compound; symmetry; functional; lattice parameter a [Å]; length of lattice vector c [Å]
ScAgTe2; P-42_1m; r2SCAN meta-GGA; 6.931; 4.483